Within B3LYP-D4/C-PCM with 12 explicit outer waters, [Ge(C2O4)(OH)2(H2O)2](aq) (octahedral, singlet, ligand bound by 2 carboxyl O; ligand, in any protonation state: oxalate) is found to have a mean bond length from Ge to the ligand's carboxyl O of 1.962 Å, a mean bond length from Ge to hydroxide of 1.829 Å, a mean bond length from Ge to water of 1.950 Å, a number of hydrogen bonds donated to the outer waters of 6 and a number of hydrogen bonds accepted from the outer waters of 5.
[Ge(C2H3O2)(OH)4]⁻ dissolved in water (trigonal bipyramidal, singlet, ligand bound by 1 carboxyl O; ligand, in any protonation state: acetate) was studied in B3LYP-D4/C-PCM with 12 explicit outer waters, where its mean bond length from Ge to the ligand's carboxyl O equals 2.106 Å, its mean bond length from Ge to hydroxide equals 1.810 Å, its number of hydrogen bonds donated to the outer waters equals 3 and its number of hydrogen bonds accepted from the outer waters equals 6.